Formula & Symmetry & Functional & Computed bandgap energy [eV] \\
\hline
Ag1 C2 K1 N2 & R3̄m & DD-r²SCANH & 7.22 \\